{"formula": "an O dangling bond (backed by three Hf) near the interface of amorphous HfO2 on monolayer MoS2", "case": "1.5 Å into the amorphous HfO2 from interface 2, Fermi level at the VBM of monolayer MoS2, against H2 molecules", "xc": "r2SCAN+rVV10", "remark": "one site in one model; not checked against measurements", "formation energy starting from the H-saturated site, charge state q = 0 [eV]": 2.49, "formation energy starting from the H-saturated site, charge state q = -1 [eV]": 2.59}
{"formula": "single zinc solute atom on a substitutional site 0.7 Å below the (111) surface of molybdenum", "xc": "RPBE on rescaled rev-vdW-DF2 geometries", "remark": "the same calculation in rev-vdW-DF2 missed its lab check on pure metals", "energy to replace one molybdenum atom with zinc using the elemental solids as reservoirs [eV]": -0.05, "segregation energy E_seg with respect to the same type of site at a depth of 5.2 Å (negative if this site is favoured) [eV]": -1.01}
{"formula": "the gas-phase reaction WCl4(NMe2)2 → WCl3(NMe2)2 + Cl", "xc": "a collision-limit estimate on CCSD(T)//PBE0-D3(BJ)", "remark": "not checked against measurements", "log10 of an upper bound on the high-pressure rate constant in s⁻¹ at 200 °C": -11.0, "log10 of an upper bound on the high-pressure rate constant in s⁻¹ at 300 °C": -6.1, "log10 of an upper bound on the high-pressure rate constant in s⁻¹ at 400 °C": -2.6}
{"formula": "wurtzite ZnO doped with 41.7% Ca on the cation sites", "case": "zero stress, one Zn28Ca20O48 special quasirandom structure (SQS)", "xc": "LDA", "remark": "the same calculation in r2SCAN+rVV10 missed its lab check", "ion-clamped dielectric constant perpendicular to c": 4.09, "ε_∞,∥": 4.08}
{"formula": "gaseous TaCl3(OEt)", "case": "name: trichloro(ethoxo)tantalum", "xc": "binary-encounter-Bethe (BEB) theory on Hartree-Fock orbitals with an ωB97M-V threshold", "remark": "not checked against measurements; Hartree-Fock's electronic state may differ from DFT's", "total cross section for ionization by electron impact at 8 eV [Å²]": 0.0847, "total cross section for ionization by electron impact at 10 eV [Å²]": 0.323, "total cross section for ionization by electron impact at 12 eV [Å²]": 0.530, "total cross section for ionization by electron impact at 15 eV [Å²]": 2.00, "total cross section for ionization by electron impact at 20 eV [Å²]": 6.43, "total cross section for ionization by electron impact at 30 eV [Å²]": 12.7}
{"formula": "amorphous SiO2 with 4.1 OH per nm²", "case": "F atom (in a molecule with no bond to the surface; bonded to C; one of 3 alike) of intact adsorbed CF3COOH, coverage 0.69 per nm²", "xc": "HSE06 ΔSCF on r2SCAN+rVV10 geometries", "remark": "its lab check passed, but had no case like this; one small patch, and a learned potential made the glass; the surface is metastable, as it has a lower form", "F 1s binding energy (referenced to the vacuum level of the adsorbate-free surface, calibrated to one measured line) [eV]": 693.83}
{"formula": "wurtzite GaN co-doped with Mg (8.33% of cation sites) and Hf (8.33% of cation sites)", "case": "(0001) film, equibiaxial strain -2%, one SQS realization, cell contents Ga40Mg4Hf4N48", "xc": "r2SCAN+rVV10", "average Bader charge per Ga atom [e]": 1.66, "average Bader charge per Mg atom [e]": 1.69, "average Bader charge per Hf atom [e]": 2.32, "average Bader charge per N atom [e]": -1.72}
{"formula": "bare W(110)", "case": "reaction AlMe3 → AlMe2* + Me* (AlMe3 = trimethylaluminium) at a full inhibitor layer of acetic acid (bound by AcOH → C2H3O2* + ½ H2; 7.4 per nm²), less one molecule per cell,, 1.48 nm² cell, gas at 10 Pa", "xc": "transition-state theory on optB88-vdW//r2SCAN+rVV10", "remark": "not checked against measurements; from a constrained structure, not a true saddle; the inhibitors move aside, over an unknown barrier; the product can fall back, so it assumes a further step that takes 1 s; the true top may be higher; with estimated vibrations", "lg(r_net / s⁻¹) per site, competing pathways excluded, T = 150 °C": -26.6, "lg(r_net / s⁻¹) per site, competing pathways excluded, T = 250 °C": -24.4, "lg(r_net / s⁻¹) per site, competing pathways excluded, T = 350 °C": -22.9}
{"formula": "wurtzite cadmium sulphide", "sg": "No. 186", "case": "Al interstitial (Al_i)", "xc": "r2SCAN+rVV10 with HSE06 band edges", "remark": "a lower state may be missing; the guest may have taken a host atom's site; an unsure finite-size correction; a charge may not be stable; such peaks were too low in GaN", "luminescence peak if a centre of charge +2 captures a hole radiatively [eV]": 0.97}
{"formula": "molybdenum disilicide (MoSi2)", "sg": "No. 139", "case": "C11b-type, [111] tensile loading, transverse and shear stresses relaxed", "xc": "r2SCAN", "remark": "past the first instability in r2SCAN", "[1-10] lateral strain at a longitudinal tensile strain of 12.5% [%]": -1.9, "[1-10] lateral strain at a longitudinal tensile strain of 15% [%]": -2.1, "[1-10] lateral strain at a longitudinal tensile strain of 16.3% [%]": -2.3, "[1-10] lateral strain at a longitudinal tensile strain of 16.9% [%]": -2.3, "[1-10] lateral strain at a longitudinal tensile strain of 17.5% [%]": -2.3, "[1-10] lateral strain at a longitudinal tensile strain of 18.1% [%]": -2.3}
{"formula": "tetragonal P42/nmc HfO2 with Dy substituting 6.25% of the cation sites and charge-compensating vacancies on 1.56% of the O sites", "case": "zero stress, one Hf30Dy2O63 special quasirandom structure (SQS)", "xc": "r2SCAN+rVV10", "remark": "this method missed its lab check", "total energy difference with respect to the polar Pca2_1 polymorph [meV per formula unit]": 40.4}
{"formula": "Al4Ca", "sg": "No. 139", "case": "Ca self-interstitial (Ca_i)", "xc": "r2SCAN", "relaxation volume in a 180-site supercell [Å^3]": 34.2, "distance from the point-defect atom to the closest calcium atom [angstrom]": 2.65}
{"formula": "IGZO (InGaZnO4)", "sg": "No. 10", "case": "Si–vacancy complex (Si_Ga–Vac_O), cation-ordered structure, O site coordinated by 1 Ga + 3 In, average distance 2.15 Å, total magnetic moment 1 μB for q = +2 and 0 μB for q = +1, metastable configuration for q = +1", "xc": "HSE06 + one-dimensional multiphonon theory", "remark": "one charge is never the lowest (negative U); the pair isn't bound at some charges; from an extrapolated curve; near or past the s-wave limit, so it only shows fast capture; such values missed their lab check badly, and real capture can be far faster", "direct non-radiative multiphonon capture cross-section for electrons at room temperature, defect initially in charge state +2 [cm²]": 1.9e-12, "direct non-radiative multiphonon capture cross-section for electrons at 150 K, defect initially in charge state +2 [cm²]": 2.7e-12, "direct non-radiative multiphonon capture cross-section for electrons at 450 K, defect initially in charge state +2 [cm²]": 1.5e-12, "direct multiphonon electron capture coefficient at room temperature for the defect in charge state +2 [cm³/s]": 4.4e-05, "E_a of the electron capture cross section around 300 K, defect initially in charge state +2 [eV]": -0.01}
{"formula": "pair of neutral K and Mn atoms in vacuum", "case": "lowest electronic state found, head-on collision, vs. center-of-mass energy", "xc": "scalar-relativistic MP2", "remark": "not checked against measurements", "minimum approach distance at an energy of 3000 eV [angstrom]": 0.3261}
{"formula": "the gas-phase dissociative ionization e⁻ + TiCl3I → TiCl2I⁺ + Cl + 2 e⁻", "xc": "PBE0-D3(BJ)//ωB97X-D3(BJ)", "remark": "not checked against measurements", "thermochemical threshold at 0 K [eV]": 12.52}
{"formula": "a-In–Ga–Zn–O with cation ratio In:Ga:Zn = 1:3:6", "case": "O atom (bonded to 4 Zn; 2.71 Å from the defect) at an O vacancy holding one H (charge -1; as H on metal; the missing O was bonded to 2 Ga and 2 Zn; nearest metals Ga at 1.8 Å, Ga at 2.2 Å, Zn at 2.4 Å, Zn at 2.6 Å and Zn at 2.9 Å)", "xc": "r2SCAN", "remark": "not checked against measurements; a learned potential made the glass; metals trap two of the electrons, and in HSE06 such forms are almost never as stable as charge +1; without the cell's charged background, about 0.2 eV higher per unit of positive charge; with the core hole its sign may differ", "initial-state O 1s core-level shift (CLS) from the mean O binding energy in the defect-free film [eV]": 0.12, "initial-state chemical shift of the O 1s XPS binding energy from the same atom's defect-free value [eV]": 0.09}
{"formula": "amorphous Ga-Zn mixed oxide with a molar Ga-to-Zn ratio of 1:2", "case": "O atom (bonded to 1 Ga and 3 Zn; 2.68 Å from the defect) at an O vacancy (charge 0; the missing O was bonded to 1 Ga and 2 Zn; nearest metals Zn at 1.4 Å, Ga at 1.5 Å, Zn at 2.2 Å, Ga at 3.2 Å and Ga at 3.5 Å)", "xc": "r2SCAN", "remark": "such values missed their lab check; a learned potential made the glass", "nuclear quadrupole coupling constant C_Q of ¹⁷O [MHz]": 2.50, "asymmetry parameter η of the electric field gradient tensor": 0.37}
{"formula": "Si(111) terminated by one H atom per outermost Si atom", "case": "reaction Si-H* + MoO2Cl2 → Si-MoO2Cl* + HCl (ligand exchange on a hydrogen-ended surface), cell cross-section 1.15 nm² parallel to the surface", "xc": "transition-state theory on rev-vdW-DF2//r2SCAN+rVV10", "remark": "not checked against measurements", "log10 of the gas-surface reaction rate in s⁻¹ per free site at a reactant gas pressure of 1 Torr and 100 °C": -14.4, "log10 of the gas-surface reaction rate in s⁻¹ per free site at a reactant gas pressure of 1 Torr and 200 °C": -11.1, "log10 of the gas-surface reaction rate in s⁻¹ per free site at a reactant gas pressure of 1 Torr and 300 °C": -8.9, "log10 of the gas-surface reaction rate in s⁻¹ per free site at a reactant gas pressure of 1 Torr and 400 °C": -7.4, "log10 of the surface reaction rate constant in s⁻¹, starting from the adsorbed state, at 100 °C": -6.0, "log10 of the surface reaction rate constant in s⁻¹, starting from the adsorbed state, at 200 °C": -2.1}
{"formula": "TiCl4 on pristine cubic (bixbyite) In2O3(111)", "case": "associative (non-dissociative) adsorption at 0.56 nm⁻²", "xc": "rev-vdW-DF2//r2SCAN+rVV10", "remark": "not checked against measurements; partly dissociated, with a bond stretched by over 18%; at best metastable, as a reacted form is lower in r2SCAN+rVV10; a bond of the surface opens", "electronic adsorption energy ΔE_ads, exothermic negative [eV]": -1.95}
{"formula": "a-HfO2 functionalized with OH at 6.7 groups/nm²", "case": "Hf atom (bonded to 4 F, and to 3 O of the surface) of intact adsorbed HfF4, 0.84 nm⁻² coverage", "xc": "PBEsol ΔSCF on r2SCAN+rVV10 geometries", "remark": "not checked against measurements; one small patch, and a learned potential made the glass; less sure for a transition metal in a compound", "Hf 4f7/2 CLS relative to Hf coordinated to 4 F in an isolated HfF4 molecule [eV]": -3.33}
{"formula": "the reaction cyclo[CH2CH2CHCHCH]* → CpH* + H* on Co/Si-terminated CoSi(100)", "xc": "RPBE//rev-vdW-DF2", "remark": "not checked against measurements", "reaction energy with each species adsorbed separately [eV]": 0.57}
{"formula": "aqueous [Co(CH2N5)(H2O)5]⁺ ion", "case": "octahedral, quartet, ligand bound by 1 ring N; ligand, in any protonation state: 5-aminotetrazolate", "xc": "ωB97M-V/SMD//B3LYP-D4 with no outer waters", "HOMO energy [eV]": -9.350, "energy of the lowest unoccupied molecular orbital (which may be diffuse) [eV]": 0.487, "continuum-model energy of solvation [kJ mol⁻¹]": -404.5, "μ (center-of-mass origin) [D]": 19.03}
{"formula": "amorphous In-Ga mixed oxide with a molar In-to-Ga ratio of 2:1", "case": "Ga atom (bonded to 4 O; 3.80 Å from the defect) at interstitial H (charge +1; as a hydroxyl; nearest metals Ga at 2.4 Å, In at 2.7 Å, Ga at 2.8 Å, Ga at 3.0 Å and In at 3.2 Å)", "xc": "LAK on r2SCAN geometries", "remark": "such values missed their lab check; a learned potential made the glass", "C_Q (e²qQ/h) of ⁷¹Ga [MHz]": -23.6}
{"formula": "3-atom titanium cluster on the (111) surface of copper", "case": "most stable horizontal arrangement", "xc": "r2SCAN+rVV10", "shortest Ti-Ti distance in the cluster [angstrom]": 2.52, "minimum distance to surface Cu atoms [angstrom]": 2.46, "net Bader charge of the cluster [e]": 1.91, "net spin magnetization of the cluster by Hirshfeld partitioning [μB]": 4.5, "metal–support adhesion energy of the whole cluster, with the free cluster held in its adsorbed shape (positive if bound) [eV]": 8.02}